[one-shot HSE06 on r²SCAN+rVV10 orbitals and geometries] free-standing (011) slab of antipolar orthorhombic (Pbca) ZrO2 with 8 cation layers, indexed with a = 10.1 Å, b = 5.3 Å, c = 5.1 Å, no adsorbates (remark: this method missed its lab check; the k-mesh can miss a band edge): depth of the bulk valence band maximum below the average of the two surface vacuum levels = 7.59 eV
[HSE06 on r²SCAN+rVV10 geometries] unsupported (011) nanosheet comprising 4 cationic layers of orthorhombic Pca21-HfO2, polar direction c, 37 Å² surface cell with 1 F⁻ attached to the positive face and 1 O exchanged for F on the negative face (remark: not checked against measurements; the k-mesh can miss a band edge): IP of the P+ surface = 9.11 eV, E_vac − E_VBM at the negative polar surface = 7.11 eV, electron affinity of the positive polar surface = 3.56 eV, Eea (negatively polarised face) = 1.57 eV, computed bandgap (counting any surface states) = 5.55 eV